First-principles data

PBEsol gives wolframite-type ScNbO4 (P2/c) (ε_[001] = +2%, uniaxial) a static dielectric constant of 29.